Calculated properties

According to r²SCAN, a (100)-oriented tetragonal CuCo2Ti2 surface (P4/mbm) (slab thickness = 10.0 Å) has a γ_surf of 2.37 J/m2.